Computed values

At the r2SCAN+rVV10 level, ZrLaTiSiOx glass (Zr:La:Ti:Si = 53:26:12:9) (remark: a learned potential made the glass) shows a vibrational specific heat (harmonic, T = 100 K) of 0.182 J/g·K, a vibrational specific heat (harmonic, T = 150 K) of 0.277 J/g·K, a vibrational specific heat (harmonic, T = 200 K) of 0.350 J/g·K, a vibrational specific heat (harmonic, T = 250 K) of 0.404 J/g·K, a vibrational specific heat (harmonic, T = 300 K) of 0.443 J/g·K and a vibrational specific heat (harmonic, T = 400 K) of 0.493 J/g·K.
According to r2SCAN, amorphous W77Zr13B10 (remark: a learned potential made the glass) has a vibrational specific heat (harmonic, T = 500 K) of 0.156 J/g·K and a vibrational specific heat (harmonic, T = 600 K) of 0.158 J/g·K.
At the r2SCAN+rVV10 level, Ge–As–Te–Se glass (31 at.% Ge, 12 at.% As, 47 at.% Te and 10 at.% Se) (remark: a learned potential made the glass) shows a vibrational specific heat (harmonic, T = 100 K) of 0.189 J/g·K, a vibrational specific heat (harmonic, T = 150 K) of 0.218 J/g·K, a vibrational specific heat (harmonic, T = 200 K) of 0.231 J/g·K, a vibrational specific heat (harmonic, T = 250 K) of 0.238 J/g·K, a vibrational specific heat (harmonic, T = 300 K) of 0.242 J/g·K and a vibrational specific heat (harmonic, T = 400 K) of 0.246 J/g·K.
At the r2SCAN+rVV10 level, AlZrSiOx glass (Al:Zr:Si = 38:35:27) (remark: a learned potential made the glass) shows a vibrational specific heat (harmonic, T = 500 K) of 0.747 J/g·K and a vibrational specific heat (harmonic, T = 600 K) of 0.784 J/g·K.
According to r2SCAN+rVV10, ZnGaWOx glass (Zn:Ga:W = 60:20:20) (remark: a learned potential made the glass) has a vibrational specific heat (harmonic, T = 100 K) of 0.199 J/g·K, a vibrational specific heat (harmonic, T = 150 K) of 0.280 J/g·K, a vibrational specific heat (harmonic, T = 200 K) of 0.340 J/g·K, a vibrational specific heat (harmonic, T = 250 K) of 0.386 J/g·K, a vibrational specific heat (harmonic, T = 300 K) of 0.419 J/g·K and a vibrational specific heat (harmonic, T = 400 K) of 0.463 J/g·K.
At the r2SCAN+rVV10 level, Ge–As–Se glass (7 at.% Ge, 31 at.% As and 62 at.% Se) (remark: a learned potential made the glass) shows a vibrational specific heat (harmonic, T = 500 K) of 0.317 J/g·K and a vibrational specific heat (harmonic, T = 600 K) of 0.318 J/g·K.
At the r2SCAN+rVV10 level, B0.7N0.3:H glass (30 at.% H, 2.272 g/cc) (remark: a learned potential made the glass) shows a vibrational specific heat (harmonic, T = 100 K) of 0.156 J/g·K, a vibrational specific heat (harmonic, T = 150 K) of 0.352 J/g·K, a vibrational specific heat (harmonic, T = 200 K) of 0.582 J/g·K, a vibrational specific heat (harmonic, T = 250 K) of 0.821 J/g·K, a vibrational specific heat (harmonic, T = 300 K) of 1.05 J/g·K and a vibrational specific heat (harmonic, T = 400 K) of 1.44 J/g·K.
According to r2SCAN+rVV10, Si-Mg-O-N glass (cation ratio Si:Mg = 63:37, N/(N+O) = 0.3) (remark: a learned potential made the glass) has a vibrational specific heat (harmonic, T = 100 K) of 0.245 J/g·K, a vibrational specific heat (harmonic, T = 150 K) of 0.414 J/g·K, a vibrational specific heat (harmonic, T = 200 K) of 0.558 J/g·K, a vibrational specific heat (harmonic, T = 250 K) of 0.677 J/g·K, a vibrational specific heat (harmonic, T = 300 K) of 0.773 J/g·K and a vibrational specific heat (harmonic, T = 400 K) of 0.914 J/g·K.
At the r2SCAN+rVV10 level, SiBPOx glass (Si:B:P = 46:30:24) (remark: a learned potential made the glass) shows a vibrational specific heat (harmonic, T = 500 K) of 1.02 J/g·K and a vibrational specific heat (harmonic, T = 600 K) of 1.09 J/g·K.
According to r2SCAN+rVV10, zirconium silicon oxide glass (Zr0.59Si0.41O2) (remark: a learned potential made the glass) has a vibrational specific heat (harmonic, T = 500 K) of 0.651 J/g·K and a vibrational specific heat (harmonic, T = 600 K) of 0.681 J/g·K.
At the r2SCAN+rVV10 level, BiNbOx glass (Bi:Nb = 58:42) (remark: a learned potential made the glass) shows a vibrational specific heat (harmonic, T = 500 K) of 0.347 J/g·K and a vibrational specific heat (harmonic, T = 600 K) of 0.357 J/g·K.
According to r2SCAN+rVV10, SiMgAlOx glass (Si:Mg:Al = 56:38:6) (remark: a learned potential made the glass) has a vibrational specific heat (harmonic, T = 100 K) of 0.272 J/g·K, a vibrational specific heat (harmonic, T = 150 K) of 0.444 J/g·K, a vibrational specific heat (harmonic, T = 200 K) of 0.585 J/g·K, a vibrational specific heat (harmonic, T = 250 K) of 0.700 J/g·K, a vibrational specific heat (harmonic, T = 300 K) of 0.792 J/g·K and a vibrational specific heat (harmonic, T = 400 K) of 0.926 J/g·K.
According to r2SCAN, glassy Fe–Mo–B (77 at.% Fe, 10 at.% Mo and 13 at.% B) (remark: a learned potential made the glass) has a vibrational specific heat (harmonic, T = 100 K) of 0.225 J/g·K, a vibrational specific heat (harmonic, T = 150 K) of 0.310 J/g·K, a vibrational specific heat (harmonic, T = 200 K) of 0.358 J/g·K, a vibrational specific heat (harmonic, T = 250 K) of 0.387 J/g·K, a vibrational specific heat (harmonic, T = 300 K) of 0.406 J/g·K and a vibrational specific heat (harmonic, T = 400 K) of 0.427 J/g·K.
At the r2SCAN+rVV10 level, silicon titanium tellurium oxide glass (Si0.35Ti0.07Te0.58O2) (remark: a learned potential made the glass) shows a vibrational specific heat (harmonic, T = 100 K) of 0.199 J/g·K, a vibrational specific heat (harmonic, T = 150 K) of 0.286 J/g·K, a vibrational specific heat (harmonic, T = 200 K) of 0.353 J/g·K, a vibrational specific heat (harmonic, T = 250 K) of 0.405 J/g·K, a vibrational specific heat (harmonic, T = 300 K) of 0.446 J/g·K and a vibrational specific heat (harmonic, T = 400 K) of 0.504 J/g·K.
At the r2SCAN+rVV10 level, amorphous Si57Y27Al16 oxide (remark: a learned potential made the glass) shows a vibrational specific heat (harmonic, T = 100 K) of 0.231 J/g·K, a vibrational specific heat (harmonic, T = 150 K) of 0.359 J/g·K, a vibrational specific heat (harmonic, T = 200 K) of 0.464 J/g·K, a vibrational specific heat (harmonic, T = 250 K) of 0.548 J/g·K, a vibrational specific heat (harmonic, T = 300 K) of 0.616 J/g·K and a vibrational specific heat (harmonic, T = 400 K) of 0.716 J/g·K.
According to r2SCAN+rVV10, Sb–Te glass (43 at.% Sb and 57 at.% Te) (remark: a learned potential made the glass) has a vibrational specific heat (harmonic, T = 100 K) of 0.169 J/g·K, a vibrational specific heat (harmonic, T = 150 K) of 0.185 J/g·K, a vibrational specific heat (harmonic, T = 200 K) of 0.191 J/g·K, a vibrational specific heat (harmonic, T = 250 K) of 0.194 J/g·K, a vibrational specific heat (harmonic, T = 300 K) of 0.195 J/g·K and a vibrational specific heat (harmonic, T = 400 K) of 0.197 J/g·K.
At the r2SCAN+rVV10 level, AlMgZrOx glass (Al:Mg:Zr = 63:21:16) (remark: a learned potential made the glass) shows a vibrational specific heat (harmonic, T = 500 K) of 0.875 J/g·K and a vibrational specific heat (harmonic, T = 600 K) of 0.916 J/g·K.
At the r2SCAN+rVV10 level, SiNaOx glass (Si:Na = 70:30) (remark: a learned potential made the glass) shows a vibrational specific heat (harmonic, T = 100 K) of 0.326 J/g·K, a vibrational specific heat (harmonic, T = 150 K) of 0.483 J/g·K, a vibrational specific heat (harmonic, T = 200 K) of 0.608 J/g·K, a vibrational specific heat (harmonic, T = 250 K) of 0.709 J/g·K, a vibrational specific heat (harmonic, T = 300 K) of 0.792 J/g·K and a vibrational specific heat (harmonic, T = 400 K) of 0.918 J/g·K.
At the r2SCAN+rVV10 level, TiNbTaOx glass (Ti:Nb:Ta = 51:32:17) (remark: a learned potential made the glass) shows a vibrational specific heat (harmonic, T = 100 K) of 0.191 J/g·K, a vibrational specific heat (harmonic, T = 150 K) of 0.297 J/g·K, a vibrational specific heat (harmonic, T = 200 K) of 0.381 J/g·K, a vibrational specific heat (harmonic, T = 250 K) of 0.444 J/g·K, a vibrational specific heat (harmonic, T = 300 K) of 0.491 J/g·K and a vibrational specific heat (harmonic, T = 400 K) of 0.552 J/g·K.
At the r2SCAN+rVV10 level, amorphous In77Si17Ge6 oxide (remark: a learned potential made the glass) shows a vibrational specific heat (harmonic, T = 100 K) of 0.177 J/g·K, a vibrational specific heat (harmonic, T = 150 K) of 0.255 J/g·K, a vibrational specific heat (harmonic, T = 200 K) of 0.316 J/g·K, a vibrational specific heat (harmonic, T = 250 K) of 0.362 J/g·K, a vibrational specific heat (harmonic, T = 300 K) of 0.396 J/g·K and a vibrational specific heat (harmonic, T = 400 K) of 0.441 J/g·K.
At the r2SCAN+rVV10 level, BiTiNbOx glass (Bi:Ti:Nb = 49:31:20) (remark: a learned potential made the glass) shows a vibrational specific heat (harmonic, T = 100 K) of 0.158 J/g·K, a vibrational specific heat (harmonic, T = 150 K) of 0.224 J/g·K, a vibrational specific heat (harmonic, T = 200 K) of 0.274 J/g·K, a vibrational specific heat (harmonic, T = 250 K) of 0.311 J/g·K, a vibrational specific heat (harmonic, T = 300 K) of 0.337 J/g·K and a vibrational specific heat (harmonic, T = 400 K) of 0.371 J/g·K.
According to r2SCAN+rVV10, Hf-Si-O glass (cation ratio Hf:Si = 93:7) (remark: a learned potential made the glass) has a vibrational specific heat (harmonic, T = 100 K) of 0.119 J/g·K, a vibrational specific heat (harmonic, T = 150 K) of 0.175 J/g·K, a vibrational specific heat (harmonic, T = 200 K) of 0.220 J/g·K, a vibrational specific heat (harmonic, T = 250 K) of 0.254 J/g·K, a vibrational specific heat (harmonic, T = 300 K) of 0.279 J/g·K and a vibrational specific heat (harmonic, T = 400 K) of 0.312 J/g·K.
According to r2SCAN, glassy Fe–Ta–B (78 at.% Fe, 9 at.% Ta and 13 at.% B) (remark: a learned potential made the glass) has a vibrational specific heat (harmonic, T = 500 K) of 0.388 J/g·K and a vibrational specific heat (harmonic, T = 600 K) of 0.393 J/g·K.
At the r2SCAN+rVV10 level, SiBAlOx glass (Si:B:Al = 51:31:18) (remark: a learned potential made the glass) shows a vibrational specific heat (harmonic, T = 500 K) of 1.04 J/g·K and a vibrational specific heat (harmonic, T = 600 K) of 1.11 J/g·K.